PBE+D3(BJ) run on cadmium bismuth iodide (Cd2BiI), two-dimensional (2D) nanosheet (remark: doubtful) finished: work function = 3.9 eV
WC run on tin vanadium sulfide (SnV2S6), two-dimensional (2D) nanosheet, keeping the SnPt2S6 lattice (remark: doubtful) finished: work function = 6.0 eV
PBEsol run on Sr2CoO2I2, two-dimensional (2D) nanosheet finished: work function = 4.7 eV
PBEsol run on Nb3SnSe2S6, two-dimensional (2D) nanosheet, under an in-plane biaxial strain of +3% finished: work function = 5.4 eV
LDA run on Cd2SnGeS4, two-dimensional (2D) nanosheet, keeping the Pb2SnGeS4 lattice (remark: doubtful) finished: work function = 4.8 eV
r2SCAN run on tantalum telluride (TaTe2), two-dimensional (2D) nanosheet finished: work function = 5.0 eV
LDA run on tungsten rhenium oxide (WReO6), two-dimensional (2D) nanosheet, under an in-plane biaxial strain of +1% (remark: doubtful) finished: work function = 7.0 eV
PBEsol run on CuAlAsI, sheet, +4.8% biaxial strain in its plane (remark: doubtful) finished: work function = 4.5 eV
PBE run on Fe2SSe, two-dimensional (2D) nanosheet, -1.5% uniaxial strain along the shortest lattice vector (remark: doubtful: the k-mesh, or the interpolation on it, may be too coarse) finished: work function = 4.5 eV
PBEsol run on tantalum tungsten sulfide (TaWS4), two-dimensional (2D) nanosheet, εyy = +2.25%, other strain components zero, y in-plane and ⊥ shortest lattice vector finished: work function = 5.9 eV
WC run on VS2, sheet finished: work function = 6.1 eV
r2SCAN run on NaF2, sheet finished: work function = 6.5 eV
WC run on zirconium tin selenide (ZrSnSe4), two-dimensional (2D) nanosheet finished: work function = 6.0 eV
r2SCAN run on Ta2Nb2TeSe7, two-dimensional (2D) nanosheet (remark: doubtful) finished: work function = 4.9 eV
PBEsol run on Mo4SSeTe6, two-dimensional (2D) nanosheet, under an in-plane biaxial strain of -1.5% (remark: doubtful) finished: work function = 4.7 eV
PBEsol run on tantalum molybdenum selenide (TaMoSe4), two-dimensional (2D) nanosheet finished: work function = 5.5 eV
PW91 run on TaWS2Se2, two-dimensional (2D) nanosheet, under an in-plane biaxial strain of +0.5% (remark: doubtful) finished: work function = 5.7 eV
r2SCAN run on tantalum niobium sulfide (Ta3NbS8), two-dimensional (2D) nanosheet, under an in-plane biaxial strain of +3% finished: work function = 6.1 eV
PBE run on ruthenium palladium aluminum iodide (RuPd4AlI2), two-dimensional (2D) nanosheet, under an in-plane biaxial strain of +2% finished: work function = 4.8 eV
r2SCAN run on vanadium chromium chloride (VCrCl6), two-dimensional (2D) nanosheet finished: work function = 6.3 eV
PBEsol run on WZrSe4, sheet finished: work function = 5.6 eV
WC run on NbTe2, sheet, on the lattice of VTe2 finished: work function = 4.6 eV
r2SCAN run on cobalt palladium bromide (CoPd5Br2), two-dimensional (2D) nanosheet finished: work function = 5.4 eV
LDA run on tantalum selenide (TaSe2), two-dimensional (2D) nanosheet, +1.5% uniaxial strain along the shortest lattice vector finished: work function = 5.7 eV